Computed values

With r2SCAN meta-GGA, we obtain for a (1 1 0)-oriented PrRh3B surface [#221] (terminated by PrRhB over 2 Rh) a WF of 2.97 eV.
With r2SCAN meta-GGA, we obtain for a (1 0 0)-oriented Hf3Ge2 surface [#127] (terminated by half a plane of Hf over Ge) a direction-averaged surface stress (tensile positive) of 1.6 N/m.
Calculations on Pm replacing Ca in olivine-type calcium thiosilicate (on the 4c site with fractional coordinates (0.23, 0.25, 0.48)) with r2SCAN with HSE06 band edges (remark: further charges may be stable; 4f levels left out) yield a transition level ε(1+/0) measured from the VBM of 3.37 eV and a transition level ε(1+/0) measured down from the CBM of 0.88 eV.
With r2SCAN meta-GGA, we obtain for the (01-12) surface of Fe2Co3Ge [P-3m1] (ending in Fe2Co3Ge over Fe2Co3Ge) a direction-averaged surface stress (tensile positive) of 3.1 N/m.
Calculations on a (0001)-oriented surface of Cs2HfF6 (cesium hexafluorohafnate) [#164] (terminated by Cs over 3 F) with r2SCAN meta-GGA yield a specific surface energy of 0.16 J m-2.
Calculations on Br replacing S in GaS (gallium(II) sulfide) [#187] (2i site at (2/3, 1/3, 0.15)) with r2SCAN+rVV10 with HSE06 band edges yield a full width at half maximum of the emission band at 300 K for hole capture at charge 0 of 0.45 eV.
With r2SCAN with HSE06 band edges, we obtain for AgCuHgGeS4 [#82] (remark: only lower bounds) a p-type doping limit above the VBM of 0.54 eV and an n-type doping limit below the CBM of 0.13 eV.
With r2SCAN+rVV10, we obtain for a (1 1 0)-oriented Cd2ZnSe2S surface [#36] (terminated by ZnS over CdSe, from the bulk band edges) a conduction band minimum below the vacuum level of 4.57 eV.
Calculations on a (10-11)-oriented Zr3Ru4In surface [#166] (terminated by half a plane of In over Ru) with r2SCAN meta-GGA yield a specific surface energy of 2.37 J m-2.
Calculations on the (101) surface of GdFe2Si2 [I4/mmm] (ending in Fe over Si) with r2SCAN meta-GGA yield a WF of 4.42 eV.
With r2SCAN meta-GGA, we obtain for a neutral vacancy on the Ir sublattice in γ-brass Ir2Zn11 (Ir-rich conditions) an unrelaxed formation energy E_f of 1.92 eV and a net magnetic moment change Δμ of 0.0 μB.
Calculations on a (2 1 0)-oriented surface of Ta2Si (ditantalum silicide) [#62] (terminated by Si over Ta) with r2SCAN meta-GGA yield a specific surface energy of 2.43 J m-2.